{"formula": "Y3O4At", "sg": "P4/mmm", "case": "lattice fixed to that of La3O4At", "xc": "LC-ωPBE", "strong-absorption onset (α = 10 μm⁻¹) [eV]": 7.946, "power reflection coefficient at 589 nm [%]": 7.553, "index of refraction n for 589 nm light": 1.758, "589 nm extinction coefficient": 0.000, "index of refraction n for 193 nm light": 1.961, "193 nm extinction coefficient": 0.000}